DFT results

At the PET-OMat-S (machine-learned potential) level, GaAl2As3 (Cmcm) shows a softest optical mode frequency at q = 0 (negative if unstable) of -183.6 1/cm.
At the DFT-PBEsol level, MgHgF3 (Pm-3m) shows a unit cell dimension a of 3.995 Å, a D_calc of 7.341 g/cm3 and an avg. NN distance r_NN of 2.163 Å.
At the DFT-PBE level, KScO2 (R-3m) (remark: without LO-TO splitting) shows a highest-frequency Γ mode without LO–TO splitting of 507 1/cm.
At the DFT-HSE06 level, CsRbTeI6 (F-43m) (+3% strain applied along the [001] axis) shows a calculated E_gap of 1.75 eV.